Formula	Case	Method	Remark	Result
thermally activated (plasma-free) ALD of Mo3Si on Mo3Si(110) with Si termination, half-cycles in the order MoOCl4, SiH3Cl	doses: 10 Pa for 2 s then 100 Pa for 10 s, with 5 s purges	a mean-field microkinetic model on RPBE//rev-vdW-DF2 (worse than guessing on published processes)	this model missed its lab check; some by-products' volatility is assumed; saturation is unsure, as dense layers rebuild the surface; no growth of Mo3Si, with solid SiO2 favoured; that may be false, as this functional puts deposition too far uphill; the amount may depend on the film's assumed reach; not yet steady	net GPC (Mo, 100 °C) 0.00 atoms/nm²
thermal atomic layer deposition of MoSi2 on the Si-terminated (10-11) surface of hexagonal MoSi2 using Mo(C6H6)2 followed by SiH3Cl	doses: 10 Pa for 2 s then 100 Pa for 10 s, with 5 s purges	a mean-field microkinetic model on RPBE//rev-vdW-DF2 (worse than guessing on published processes)	this model missed its lab check; the model has no sink for the precursor's carbon, so any that stays limits growth; some by-products' volatility is assumed; no growth of MoSi2; that may be false, as this functional puts deposition too far uphill	net GPC (Mo, 400 °C) 0.00 atoms/nm²; net GPC (Si, 400 °C) 0.00 atoms/nm²
two-step thermal ALD cycle (MoH2Cp2 / SiH2I2) depositing Mo5Si3 on Si-terminated Mo5Si3(110)	doses: 10 Pa for 2 s then 100 Pa for 10 s, with 5 s purges	a mean-field microkinetic model on rev-vdW-DF2 (worse than guessing on published processes)	this model missed its lab check; the model has no sink for the precursor's carbon, so any that stays limits growth; some by-products' volatility is assumed; no growth of Mo5Si3, with solid SiC favoured; that may be false, as this functional puts deposition too far uphill	net GPC (Mo, 200 °C) 0.00 atoms/nm²; net GPC (Si, 200 °C) 0.00 atoms/nm²; net GPC (Mo, 300 °C) 0.00 atoms/nm²; net GPC (Si, 300 °C) 0.00 atoms/nm²; net GPC (Mo, 400 °C) 0.00 atoms/nm²; net GPC (Si, 400 °C) 0.00 atoms/nm²